According to r2SCAN+rVV10, the thallium lead bromide TlPb3Br7 in C2/m, #12 has a shortest Pb–Br bond length of 2.98 angstrom and a shortest Tl–Br bond length of 3.28 angstrom.
According to DFT-r2SCAN, the U-Os compound UOs3 in Pm-3m, #221 has a shortest U–Os bond length of 2.83 angstrom.
According to DFT-r2SCAN, the calcium silver fluoride CaAgF3 in Pnma, #62 has a shortest Ca–F bond length of 2.24 angstrom and a shortest Ag–F bond length of 2.40 angstrom.
At the r2SCAN+rVV10 level, the potassium barium neptunium sulfide K2BaNp2S7 in I4/mmm, #139 shows a shortest Np–S bond length of 2.43 angstrom, a shortest K–S bond length of 3.16 angstrom and a shortest Ba–S bond length of 3.49 angstrom.